Calculated properties

crystal & symmetry & system & theory & remark & result \\
\hline
hexagonal Ti₂ZrC & P6₃/mmc & - & PET-OMat-S (machine-learned potential) & - & elastic constant C11 159.7 GPa; elastic constant C12 160.3 GPa; elastic constant C13 60.58 GPa; elastic constant C33 155.3 GPa; elastic constant C44 23.69 GPa \\
TaV3Cu2 & P-1 & - & OFR2 & - & density of states within about 0.4 eV of the Fermi level 0.897 states/eV per atom \\
orthorhombic sulfur dioxide (SO₂) & Aea2 & at 1.5 GPa & r²SCAN+D3(BJ) & - & hole mass (harmonic mean over directions) 1.635 m_e \\
tetragonal DyPtSb & I4̄m2 & at 3 GPa & PBEsol+SOC & - & net magnetic moment 0.00 μB per atom \\
cubic NaBaCoH₆ & F4̄3m & +1.12% shear strain between [110] and [001] & PET-OMat-S (machine-learned potential) & - & energy relative to the unstrained cell 0.031 meV/atom; shear stress 0.101 GPa \\
cubic perovskite BaRuO3 & Pm-3m & at 12 GPa & PET-OMat-S (machine-learned potential) & - & shear modulus (Hill average) 84.35 GPa; Young's modulus (Hill average) 221.5 GPa; elastic constant C11 300.6 GPa; elastic constant C12 145.5 GPa; elastic constant C44 89.22 GPa; Poisson's ratio (Hill average) 0.313 \\
MnAl & Pm-3m & - & r²SCAN+SOC & - & net magnetic moment 1.60 μB per atom \\
rhombohedral Bi₂Sb₂STe₅ & R3m & +1% uniaxial strain along [11-20] & r²SCAN+D3(BJ) & - & calculated band gap 0.51 eV \\
γ-zirconium monohydride & - & +0.8% biaxial strain in the (001) plane & GGA-PBEsol & - & energy relative to the unstrained cell 0.401 meV/atom; mean in-plane stress, positive in tension 1.077 GPa \\
tetragonal LiCd₂GaSe₄ & I4̄ & - & GGA-PBEsol & - & hole mass (harmonic mean over directions) 0.336 m_e; shear modulus (Hill average) 16.40 GPa; Young's modulus (Hill average) 43.82 GPa; elastic constant C11 58.59 GPa; elastic constant C12 39.37 GPa \\
tetragonal NiGeOS & P4/nmm & - & LDA (VWN) & - & density of states within about 0.2 eV of the Fermi level 0.464 states/eV per atom \\
GaAlPAs & Pmm2 & -3% biaxial strain in the (001) plane, other dimensions held & HSE & - & calculated smallest direct gap 2.147 eV \\
monoclinic Cr₇Ga₃ & C2/m & +3% uniaxial strain along [010] & GGA-PBEsol & doubtful & density of states within about 0.2 eV of the Fermi level 0.476 states/eV per atom; spin polarisation near the Fermi level -21.03 %; largest spin moment on one atom 1.959 μB; energy relative to the unstrained cell 6.296 meV/atom; uniaxial stress, positive in tension 5.617 GPa \\
C14H24Ge2 & C2/m & - & evGW0@r²SCAN & - & calculated smallest direct gap 7.853 eV \\
cubic Sc₄C₃ & I4̄3d & +1% biaxial strain in the (001) plane & HSE & - & volume 13.5 Å³ per atom \\
tetragonal Ru₂NiAl & P4/mmm & - & r²SCAN & - & density of states within about 0.2 eV of the Fermi level 0.786 states/eV per atom; mean Fermi velocity 3.931 10⁵ m/s; shear modulus (Hill average) 127.0 GPa; Young's modulus (Hill average) 325.4 GPa; elastic constant C11 459.9 GPa; elastic constant C12 85.11 GPa \\